Simulation summary

* a free-standing (100) film of 6 cation layers cut from non-polar orthorhombic (Pbcn) HfO2, indexed on a 4.9 × 5.7 × 5.2 Å cell, with 2 H2O taken up on each face per 30 Å² cell: r2SCAN+rVV10 (remark: not checked against measurements) energy relative to the bulk monoclinic (P21/c) phase and free H2O at 0 K 112.0 meV per cation, energy of the crystal that it was cut from relative to the bulk monoclinic (P21/c) phase 120.4 meV per cation
* bare Rh(111), Al atom (bonded to 3 Cl, and to 3 Rh of the surface) of intact adsorbed AlCl3, coverage 1.01 per nm²: r2SCAN on r2SCAN+rVV10 geometries (remark: at best metastable, as a reacted form is lower) Bader charge of Al (ground state) 2.26 e, Bader charge of Al (with the core hole, counting its charge) 1.84 e, adsorbate's gain of Bader electrons with the core hole (which overstates the charge transfer) 1.18
* clean Ru(0001) surface, reaction [C5H14NSi]* + Ta(NMe2)5 → NMe2* + [C5H14NSi]Ta(NMe2)4* (Ta(NMe2)5 = pentakis(dimethylamido)tantalum) at a full inhibitor layer of (dimethylamino)trimethylsilane (bound by SiMe3(NMe2) → SiC5H14N* + ½ H2; 1.9 per nm²), in-plane cell area 1.57 nm², pressure of the gas 10 Pa: transition-state theory on r2SCAN+rVV10 (remark: not checked against measurements; from a constrained structure, not a true saddle; the final products' energy is unknown; with estimated vibrations) log10 of the net rate per site in s⁻¹, ignoring competing reactions (150 °C) -36.0, log10 of the net rate per site in s⁻¹, ignoring competing reactions (250 °C) -30.4, log10 of the net rate per site in s⁻¹, ignoring competing reactions (350 °C) -26.6
* cubic C (Fd-3m, No. 227), Mg_C-O_C pair, charge -1, Cs symmetry, atom: the defect's O, with 2 C and 1 Mg as neighbours: PBEsol at r2SCAN's lattice single-atom (Einstein) wavenumber (stiffest axis, with all other atoms held) 861 cm-1